Calculated properties

- In₀.₅Al₀.₁₈₇₅Ga₀.₃₁₂₅As/Al₀.₁₂₅Ga₀.₈₇₅As₀.₀₆₂₅Sb₀.₉₃₇₅ heterostructure, pseudomorphic on InP(001): HSE06 + SOC CBO (Al₀.₁₂₅Ga₀.₈₇₅As₀.₀₆₂₅Sb₀.₉₃₇₅ relative to In₀.₅Al₀.₁₈₇₅Ga₀.₃₁₂₅As) 0.661 eV, VBO (In₀.₅Al₀.₁₈₇₅Ga₀.₃₁₂₅As relative to Al₀.₁₂₅Ga₀.₈₇₅As₀.₀₆₂₅Sb₀.₉₃₇₅) -0.832 eV, calculated bandgap of In₀.₅Al₀.₁₈₇₅Ga₀.₃₁₂₅As 0.931 eV, calculated bandgap of Al₀.₁₂₅Ga₀.₈₇₅As₀.₀₆₂₅Sb₀.₉₃₇₅ 0.760 eV
- Si₁₋ₓGeₓ (x = 0.3125)/Si₁₋ₓGeₓ (x = 0.5) heterostructure, pseudomorphic on Si₀.₅Ge₀.₅(001): HSE06 + SOC CBO (Si₀.₅Ge₀.₅ relative to Si₀.₆₈₇₅Ge₀.₃₁₂₅) 0.187 eV, VBO (Si₀.₆₈₇₅Ge₀.₃₁₂₅ relative to Si₀.₅Ge₀.₅) -0.111 eV, calculated bandgap of Si₀.₆₈₇₅Ge₀.₃₁₂₅ 0.893 eV, calculated bandgap of Si₀.₅Ge₀.₅ 0.968 eV